First-principles data

Calculations on substitutional antimony on the tin site in TaSnSe4 (P-3m1, no. 164) (1 in 4) with PBE+D3(BJ) yield a lattice constant a of 3.645 Å, a lattice constant c of 12.18 Å, a mean distance from the doped site to its 6 nearest neighbours of 2.720 Å and a change in volume per atom of 0.556 %. With PBEsol, we obtain for a neutral aluminum vacancy (6-fold site) in θ-aluminum(III) oxide (C2/m, no. 12) (30-atom cell, O-rich) a defect formation energy of 5.08 eV. Calculations on substitutional antimony on the arsenic site (site 4 of 5) in In6PAs5 (Pm, no. 6) (1 in 10) with PBE yield a computed gap between filled and empty levels of 0.000 eV. With LDA, we obtain for the (0001) face of tellurium (P3_121, no. 152) (8.0 Å film) (remark: doubtful) a surface energy of 0.81 J/m². With PBE, we obtain for substitutional antimony on the germanium site in Si4GeC3 (Cmm2, no. 35) (under -3% of biaxial strain in the (110) plane (on the ordered crystal's own axes), 1 in 4) (remark: doubtful) a substitution energy of 1.60 eV. With PBEsol, we obtain for a neutral barium vacancy (site 2 of 2) in Ba3ZrTi2O9 (P-3m1, no. 164) (30-atom cell) a mean outward shift of the defect site's first shell of neighbours of 0.026 Å and a largest shift of a host atom of 0.157 Å. Calculations on CoNi4Al5 (P4/m, no. 83) with PBE yield an energy of formation of -0.64 eV per atom. With PBE, we obtain for a neutral gallium-on-arsenic antisite (site 1 of 2) in Ga4PAs3 (I-42m, no. 121) (32-atom cell, from the pure elements) a defect formation energy of 1.79 eV. Calculations on the (100) face of CoCuSi2 (Pmn2_1, no. 31) (12.0 Å film) with LDA (remark: doubtful: it includes the strain energy of another functional's geometry) yield a surface energy of 2.03 J/m². With PBEsol, we obtain for substitutional iridium on the nickel site in CoNiSi4 (R-3m, no. 166) (1 in 4) a lattice constant a of 3.799 Å, a lattice constant c of 18.66 Å, a mean distance from the doped site to its 8 nearest neighbours of 2.416 Å and a change in volume per atom of 2.427 %. Calculations on the (100) face of Zn5S2Se2Te (Imm2, no. 44) (8.0 Å film) with PBE yield an electron affinity of 3.27 eV. With HSE06, we obtain for Ba4BiSb (I4mm, no. 107) a computed band gap of 0.00 eV.